* Ti4BN2 (Cmcm, no. 63), dilute Nb solute: r²SCAN heat of solution of Nb 0.05 eV, heat of solution of Nb at saturation 0.27 eV, change of volume by one atom of Nb 2.0 Å³
* TiHfN2 (R-3m, no. 166), dilute Nb solute: r²SCAN heat of solution of Nb -0.72 eV, heat of solution of Nb at saturation 0.19 eV, change of volume by one atom of Nb -1.8 Å³
* AlZr4C3 (P63/mmc, no. 194), dilute Nb solute: r²SCAN heat of solution of Nb -0.35 eV, heat of solution of Nb at saturation -0.04 eV, change of volume by one atom of Nb -4.7 Å³
* AlCo6Si (P4/mmm, no. 123), dilute Nb solute: r²SCAN heat of solution of Nb -0.25 eV, heat of solution of Nb at saturation 0.88 eV, change of volume by one atom of Nb 8.9 Å³
* Zr3HfC4 (Pm-3m, no. 221), dilute Nb solute: r²SCAN heat of solution of Nb -1.56 eV, heat of solution of Nb at saturation -0.09 eV, change of volume by one atom of Nb -4.3 Å³
* ZrHf4N5 (I4/m, no. 87), dilute Nb solute: r²SCAN heat of solution of Nb -0.88 eV, heat of solution of Nb at saturation 0.03 eV, change of volume by one atom of Nb -2.3 Å³
* Ti4ZrN (C2/c, no. 15), dilute Nb solute: r²SCAN heat of solution of Nb 0.13 eV, heat of solution of Nb at saturation 0.13 eV, change of volume by one atom of Nb -4.5 Å³
* Ti8GaN4 (I4/m, no. 87), dilute Nb solute: r²SCAN heat of solution of Nb -0.32 eV, heat of solution of Nb at saturation -0.32 eV, change of volume by one atom of Nb 3.2 Å³